r2SCAN+rVV10 predicts that a neutral Au vacancy in CrAuF6 (R-3) (32-atom cell) has a total spin moment ms of the cell of 3 μ_B and a maximum spin magnetic moment on a single atom of 2.219 μ_B. DFT (PBEsol) gives a neutral ruthenium monovacancy (VRu) in RuCo₂CuAl₄ (P4/mmm) (32-atom cell) a N(E) within ~0.4 eV of EF of 0.454 states/eV per atom. mBEEF gives the (100) surface of Co3Ni (Pmmn) (4.0 Å film) a N(E) within ~0.2 eV of EF of 0.791 states/eV per atom, a spin polarisation in the vicinity of the Fermi level of -68.20 % and a maximum spin magnetic moment on a single atom of 1.922 μ_B. PBEsol+SOC predicts that a (0001)-oriented surface of MnIr₂Al₄ (R-3m) (20.1 Å film) has a theoretical band gap of 0.0 eV. hybrid DFT (HSE06) predicts that phosphorus incorporated on the tellurium sublattice (PTe) (site 2 of 5) in ordered Cd₀.₆Hg₀.₄Te (Cm) (1 in 15) (remark: doubtful: it includes the strain energy of another functional's geometry) has a ΔE_sub of 1.9 eV. HISS gives a (101)-oriented surface of NbSiSb (P4/nmm) (9.9 Å film) a WF of 4.9 eV. DFT (PBEsol) predicts that palladium incorporated on the ruthenium sublattice (PdRu) (next to 3 Ga, 5 Nb and 6 Ru) in Nb₃Ru₄Ga (R-3m) (25% Pd) has a N(E) within ~0.4 eV of EF of 0.804 states/eV per atom. DFT (LDA) gives BaHfAs2O8 (P-3) a theoretical largest gap near EF of 4.045 eV and a theoretical highest occupied to lowest unoccupied eigenvalue gap of 4.045 eV. hybrid DFT (HSE06) predicts that a neutral oxygen monovacancy (VO) (next to 2 Fe) in Ba₃MgFe₂O₉ (P-3m1) (30-atom cell, from the pure elements) (remark: doubtful: it includes the strain energy of another functional's geometry) has a formation energy of -0.9 eV. DFT (LDA) predicts that ZrTi₄Pt₃Si₈ (Pm) has a N(E) within ~0.4 eV of EF of 0.542 states/eV per atom. HSE03 gives a (110)-oriented surface of VHfTaC₃ (I4mm) (8.8 Å film) a WF of 3.5 eV. vdW-DF2 predicts that a (11-20)-oriented surface of Nb₄GeC₂Sb (P-6m2) (6.5 Å film) (remark: doubtful) has a N(E) within ~0.2 eV of EF of 0.585 states/eV per atom. DFT (PBEsol) predicts that tellurium incorporated on the nickel sublattice (TeNi) in nickel oxide (NiO) (R-3m) (1 in 14) has a ΔE_sub of 3.1 eV. DFT (PBEsol) predicts that a (110) slab of Y₄RuCu₃ (about 7 Å thick, with Mn for the outermost Cu) has a N(E) within ~0.2 eV of EF of 1.217 states/eV per atom, a spin polarisation in the vicinity of the Fermi level of -37.28 % and a maximum spin magnetic moment on a single atom of 3.760 μ_B. DFT (PBEsol) gives a neutral Al vacancy (site 2 of 3) in GaAl3PSb3 (R3m) (32-atom cell) a N(E) within ~0.4 eV of EF of 0.299 states/eV per atom. PET-OMat-S+D3(BJ) (machine-learned potential) gives ordered Al₂Se₂Te₀.₅S₀.₅ (Pmm2) a volume per atom of 27 Å^3/atom.